DFT results

When ordered WSe1.5Te0.5 (P3m1) (ordered P3m1 structure with 24% unlike-atom pairs) is calculated with LDA (remark: doubtful: it includes the strain energy of another functional's geometry), the energy relative to the P3m1 order with 6% unlike pairs is -0.016 meV/atom.